Computed values

| crystal | symmetry | theory | result |
|---|---|---|---|
| MgMnS3 | Fddd | r²SCAN+rVV10 | max. atomic moment 2.95 μ_B; magnetisation μ0M 0.00 T; lowest energy among non-FM spin configurations, referenced to FM -18.3 meV per magnetic atom |
| Be2Mg5B12 | P2/m, #10 | DFT (PBE) | volume 9 Å3/atom |